compound  case  method  remark  enthalpy at 298 K with respect to the infinitely separated reactants [kJ mol⁻¹]
product complex of the gas-phase ligand exchange NiH(tmeda)Cl + AlH3 → NiH2(tmeda) + AlH2Cl  triplet; tmeda: tetramethylethylenediamine  PW6B95-D3(BJ)//ωB97X-D3(BJ) (ωB97X-V for some structures)  not checked against measurements; a ground state's spin is unsure  -160.3
product complex of the gas-phase ligand exchange Ru(CH2CHCH2)2(cod) + SiH2Cl2 → Ru(CH2CHCH2)(cod)Cl + SiH2ClCH2CHCH2  singlet; cod: 1,5-cyclooctadiene  PW6B95-D3(BJ)//ωB97X-D3(BJ)  not checked against measurements  7.4
reactant complex of the gas-phase oxidative addition Rh(C2H4)2(acac) + HF → RhH(C2H4)2(acac)F  singlet; acac: acetylacetonate  ωB97M-V//ωB97X-D3(BJ)  not checked against measurements  -41.2
reactant complex of the gas-phase abstraction Pt(MeCp)(CH3)3 + F → Pt(cyclo[C(CH2)CHCHCHCH])(CH3)3 + HF  calculated as a doublet  PBE0-D3(BJ)//ωB97X-D3(BJ)  not checked against measurements  -181.9
product complex of the gas-phase protolysis Pt(MeCp)(CH3)3 + CH3CH2OH → Pt(CH3CH2O)(CH3)3 + MeCpH  singlet; MeCpH: 1-methylcyclopentadiene  PBE0-D3(BJ)//ωB97X-D3(BJ)  not checked against measurements  68.1
entrance-channel complex of the gas-phase RhCl3 + SiHCl3 → RhH(SiCl3)Cl3 oxidative addition  spin singlet  ωB97M-V//ωB97X-D3(BJ)  not checked against measurements; a ground state's spin is unsure  -60.8
product complex of the gas-phase abstraction Ni(acac)2 + NH2 → Ni(CH3C(O)CHC(CH2)O)(acac) + NH3  quartet; acac: acetylacetonate  r²SCAN-D4//ωB97X-D3(BJ) (ωB97X-V for some structures)  not checked against measurements; a ground state's spin is unsure  -134.5
product complex of the gas-phase abstraction Ir(MeCp)(chd) + F → Ir(cyclo[C(CH2)CHCHCHCH])(chd) + HF  doublet; chd: 1,3-cyclohexadiene  PW6B95-D3(BJ)//ωB97X-D3(BJ)  not checked against measurements  -208.6
encounter complex for gas-phase conversion of MoH2(O)Cl2 and BH3 into MoH3(O)Cl and BH2Cl by ligand exchange  spin singlet  PBE0-D3(BJ)//ωB97X-D3(BJ)  not checked against measurements  -79.3
pre-reaction adduct of WOF4 and (CH3)2NNH2 on the gas-phase protolysis path yielding WO(CH3N(CH3)NH)F3 + HF  spin singlet  PW6B95-D3(BJ)//ωB97X-D3(BJ)  not checked against measurements  -104.0
encounter complex for gas-phase conversion of TiH3Br and AlH3 into TiH4 and AlH2Br by ligand exchange  spin singlet  r²SCAN-D4//ωB97X-D3(BJ)  not checked against measurements  -193.5
pre-reaction complex of the gas-phase protolysis PtF6 + HN(CH3)2 → Pt(N(CH3)2)F5 + HF  multiplicity = 3  PW6B95-D3(BJ)//ωB97X-D3(BJ)  not checked against measurements; strong spin-orbit coupling is left out  -273.4
reactant complex of the gas-phase ligand exchange TiCpCl3 + AlCl3 → TiCl4 + AlCpCl2  spin singlet  ωB97M-V//ωB97X-D3(BJ)  not checked against measurements  -75.9
pre-reaction adduct of MoOF4 and (CH3)3CNH2 on the gas-phase protolysis path yielding MoO((CH3)3CNH)F3 + HF  spin singlet  PBE0-D3(BJ)//ωB97X-D3(BJ)  not checked against measurements  -100.3
reactant complex of the gas-phase abstraction MoH2Cp2 + F → MoHCp2 + HF  calculated as a doublet  PW6B95-D3(BJ)//ωB97X-D3(BJ)  not checked against measurements  -236.8
product complex of the gas-phase protolysis Ir(acac)3 + HI → Ir(acac)2I + Hacac  singlet; Hacac: acetylacetone (enol), acac: acetylacetonate  PBE0-D3(BJ)//ωB97X-D3(BJ)  not checked against measurements  -57.3
encounter complex for gas-phase conversion of MoO2(CH3)Cl and Al(CH3)3 into MoO2(CH3)2 and Al(CH3)2Cl by ligand exchange  spin singlet  PW6B95-D3(BJ)//ωB97X-D3(BJ)  not checked against measurements  -84.4
intermediate in the gas-phase oxidative addition of PH3 to W(CO)5 to give WH(PH2)(CO)5  singlet spin state, old bonds retained alongside the new  r²SCAN-D4//ωB97X-D3(BJ)  not checked against measurements  -73.1
post-reaction complex of the ligand exchange Al(CH3)2Cl + BCl3 → Al(CH3)Cl2 + BCl2CH3 in the gas phase  spin singlet  PBE0-D3(BJ)//ωB97X-D3(BJ)  not checked against measurements  -143.2
the product complex of the gas-phase reaction Mo(N(CH3)2)4 + SiH(NH2)3 → MoH(N(CH3)2)3 + Si(NH2)3(N(CH3)2)  singlet; second reactant: a molecular model of a hydride on nitride; surface modeled: silicon nitride  r²SCAN-D4//ωB97X-D3(BJ)  not checked against measurements  -16.8
post-reaction complex of the ligand exchange WO2Cl2 + GeH4 → WH(O)2Cl + GeH3Cl in the gas phase  spin singlet  PW6B95-D3(BJ)//ωB97X-D3(BJ)  not checked against measurements  38.2
intermediate of the gas-phase ligand exchange Mo(CH2CHCH2)Cp(CO)2 + SiH3N(CH3)2 → Mo(N(CH3)2)Cp(CO)2 + SiH3CH2CHCH2  S = 0, old bonds retained and new bonds formed, not on the reaction path  ωB97M-V//ωB97X-D3(BJ)  not checked against measurements  125.9
exit-channel complex of the protolysis Hf(CH3O)4(g) + HI(g) → Hf(CH3O)3I(g) + CH3OH(g)  spin singlet  PW6B95-D3(BJ)//ωB97X-D3(BJ)  not checked against measurements  -82.6
encounter complex for gas-phase conversion of WBr5 and SiH2I2 into WBr4I and SiH2BrI by ligand exchange  calculated as a doublet  ωB97M-V//ωB97X-D3(BJ)  not checked against measurements; strong spin-orbit coupling is left out  -9.2